Compound	Space group	System	Method	Remark	Ionization potential [eV]
tetragonal scheelite VBiO4	-	(001) facet, 5.8 Å film	DFT-PBEsol	-	7.27
GaIn2Sc3N6	C2/m, monoclinic	(010) facet, 9.6 Å film	DFT-r2SCAN	-	4.22
SbVO4	I-4m2, tetragonal	(100) facet, 3.9 Å film	DFT-PBEsol	-	6.81
InGaSeTe	-	sheet	WC	doubtful	4.85